Simulation summary

- MgMnPt2 (Pmmm): LDA net magnetic moment 0.00 μB per atom
- CoMn3Ni4 (P4/mmm), [110] axis strained uniaxially by +0.8%: LDA (remark: not the ground state) net magnetic moment 0.86 μB per atom
- Pb2Fe2OS2F2 (I4/mmm), in the unit cell of Ba2Fe2OS2F2: HSE06 net magnetic moment 0.89 μB per atom
- Zr2VSe3Te3 (P3m1): rVV10 net magnetic moment 0.13 μB per atom
- TaVMoCu (F-43m): LDA net magnetic moment 0.00 μB per atom
- Ba2OsBiO6 (R-3), at a pressure of 6 GPa: HISS (remark: not the ground state) net magnetic moment 0.30 μB per atom
- Sr2CoZnO2Se2 (P3m1), uniaxial strain ∥ [11-20]: -1.5%, transverse dimensions constant: LDA+U (remark: not the ground state) net magnetic moment 0.38 μB per atom
- Sr2CrO2Cl2 (I4/mmm): r2SCAN (remark: not the ground state) net magnetic moment 0.57 μB per atom
- CoFBr (P21/m): HSE06 net magnetic moment 1.00 μB per atom
- ZrV2N3 (R32), in the unit cell of ZrNb2N3: PBEsol net magnetic moment 0.12 μB per atom
- RuAlCl6 (R-3m), [0001] axis strained uniaxially by +2%: rVV10 (remark: not the ground state) net magnetic moment 0.00 μB per atom
- BaCrNiAs2 (I-4m2), (100) biaxial strain, ε = +2.4%: r2SCAN (remark: doubtful) net magnetic moment 0.40 μB per atom
- NaRhF6 (R-3), biaxially strained by -2.4% in the (0001) plane, cell otherwise fixed: r2SCAN+D3(BJ) net magnetic moment 0.25 μB per atom
- MgFePt2 (P4/mmm): HSE06 (remark: doubtful: the run may have ended in a false, metastable or unconverged electronic or spin state) net magnetic moment 1.01 μB per atom
- MnFeInGa (Pmmm), (010) biaxial strain, ε = -2%: optB88-vdW net magnetic moment 1.17 μB per atom
- Fe2Si (P-3m1), under +1.5% shear between [0001] and [11-20]: PBEsol+SOC net magnetic moment 0.67 μB per atom
- MnRh2Ga (Fm-3m): HSE12 net magnetic moment 1.23 μB per atom
- NiPt5Fe2 (I4/mmm), (001) biaxial strain, ε = -1.2%: HISS net magnetic moment 1.27 μB per atom
- Co2MnNiB2 (Fmm2), under +1.5% shear between [001] and [100]: r2SCAN net magnetic moment 1.08 μB per atom
- TmBi2O4Br (P4/mmm), +0.75% biaxial strain in the (001) plane: HISS net magnetic moment 0.25 μB per atom
- Sr2CrNbO6 (C2/m), uniaxial strain ∥ [010]: +3%, transverse dimensions constant: r2SCAN+rVV10 (remark: not the ground state) net magnetic moment 0.30 μB per atom
- Co3Ag2Ni3 (P3m1): PBEsol net magnetic moment 0.84 μB per atom
- CoRhFeGa (Pmmm): r2SCAN net magnetic moment 1.24 μB per atom
- MgVO3 (Cmcm), [001] axis strained uniaxially by -3%: r2SCAN+SOC net magnetic moment 0.20 μB per atom